Calculated properties

| formula | symmetry | case | functional | remark | result |
|---|---|---|---|---|---|
| HfZrS2Te2 | - | sheet | GGA-PBEsol | doubtful | E_vac − E_F 5.07 eV |
| MnB2TiO6 | No. 148 | neutral interstitial Li, 40-atom cell | r²SCAN | - | calculated largest E_g near the Fermi energy 1.409 eV |
| BaCa2Mg2In2(11-20) surface | No. 166 | 12.7 Å film | HSE | - | density of electronic states g(E) within roughly 0.2 eV on either side of the Fermi level 0.545 states/eV per atom |
| La2Sb(100) surface | No. 62 | 10.3 Å film | HSE | doubtful: it includes the strain energy of another functional's geometry | γ_surf 0.93 J/m² |
| Be2Cd5GaSe8 | No. 1 | close pair | PET-MAD-S 1.6 (machine-learned potential) | - | defect pairing energy (negative when pairing is favourable) 0.666 eV |
| Nb14WRh | No. 65 | neutral vacant Nb site (site 4 of 6), 32-atom cell | BEEF-vdW | - | density of electronic states g(E) within roughly 0.4 eV on either side of the Fermi level 1.158 states/eV per atom |
| Rb2TeO2F4 | I4/m | - | HSE | - | calculated band-gap energy 5.42 eV |
| Ti2CrRh(110) surface | No. 123 | 10.6 Å film | r²SCAN | - | γ_surf 2.03 J/m² |
| BaIn2S2Se2 | Cccm | - | HSE | - | a 6.703 Å; unit-cell parameter b 11.32 Å; cell length c 11.23 Å |
| HfWRuC | P-6m2 | - | HSE | - | density of electronic states g(E) within roughly 0.4 eV on either side of the Fermi level 0.398 states/eV per atom |
| Y6Sb2As3Te | No. 2 | neutral Sb-on-As antisite defect (site 1 of 2), 36-atom cell | DFT-LDA | - | density of electronic states g(E) within roughly 0.4 eV on either side of the Fermi level 0.226 states/eV per atom |
| ZrMnPt2(100) surface | No. 139 | 10.0 Å film | r²SCAN | - | γ_surf 1.80 J/m² |